HSE06 predicts that Mg<sub>2</sub>CdO<sub>3</sub> [P2/m] has a mean atomic volume of 10.8 Å³ per atom. MACE-MPA-0 (machine-learned potential) predicts that a neutral native silicon interstitial (Si<sub>i</sub>) in SnSi<sub>15</sub> [P3m1] (64-atom simulation cell, Si-rich chemical potentials) (remark: doubtful: a label or description may not fit the structure that was computed) has a defect formation energy of 1.81 eV. LAK predicts that Ga<sub>4</sub>Al<sub>2</sub>N<sub>3</sub>P<sub>3</sub> [R3] has a computed energy gap between occupied and unoccupied states of 0.000 eV. r2SCAN gives a neutral Sc vacancy (site 2 of 3) in ScAlN2 [P2/m] (32-atom cell) (remark: doubtful: the moment doesn't fit the electron count, so bands are partly filled on this k-mesh) a computed widest band gap in the vicinity of the Fermi level of 1.291 eV and a computed energy gap between occupied and unoccupied states of 0.000 eV. rev-vdW-DF2 predicts that Na4BrCl3 [Pm-3m] has an enthalpy of mixing ΔH<sub>mix</sub> from the Fm-3m end members NaCl and NaBr of 9.955 meV/atom. HSE06 gives the (001) HfFe<sub>4</sub>Ge<sub>6</sub> surface [I-42m] (13.0 Å thick film) a computed smallest valence-to-conduction band gap at the same k-point of 0.720 eV. HSE06 gives a germanium dopant on an arsenic site (GeAs) (site 1 of 3) in In<sub>2</sub>Ga<sub>3</sub>As<sub>3</sub>Sb<sub>2</sub> [Cm] (sublattice concentration 1/9) (remark: doubtful) a substitution energy of 1.25 eV. r2SCAN predicts that the (110) Rh<sub>3</sub>Cu<sub>7</sub> surface [C2/m] (7.0 Å thick film) has a DOS within ~0.2 eV of E<sub>F</sub> of 0.981 states/eV per atom. HSE06 gives an antimony dopant on a phosphorus site (SbP) (site 4 of 5) in In<sub>5</sub>GaP<sub>5</sub>As [P3m1] (sublattice concentration 1/20) a substitution energy of 0.70 eV. r2SCAN+SOC predicts that Y<sub>8</sub>GaSe<sub>4</sub>S<sub>3</sub> [R-3m] has a DOS within ~0.4 eV of E<sub>F</sub> of 0.342 states/eV per atom. PBEsol gives Ni<sub>2</sub>AuCu<sub>8</sub> [C2/m] an incompressibility of 180 GPa. r2SCAN predicts that the (001) MgPd<sub>2</sub>Ag<sub>6</sub> surface [C2/m] (12.0 Å thick film) has a DOS within ~0.2 eV of E<sub>F</sub> of 0.285 states/eV per atom.